Calculated properties

SnO2 (P42/mnm) doped on the Sn site at an atomic ratio W/(W + Sn) = 3.12% (8.6×10²⁰ cm⁻³), neutral dopants on a regular lattice, r2SCAN cell of the dopant-free crystal, SOC off / TASK on r2SCAN geometries (remark: not checked against measurements; dopant states pin the Fermi level, so the carrier count is an estimate) / calculated mean energy of the majority-spin W d level in the gap (above the valence band edge): 1.94 eV / calculated bottom of the majority-spin W d level in the gap (above the valence band edge): 1.93 eV / calculated top of the majority-spin W d level in the gap (above the valence band edge): 1.94 eV / filling of the majority-spin W d level in the gap: 100 % / share on W of the majority-spin W d level in the gap: 71 %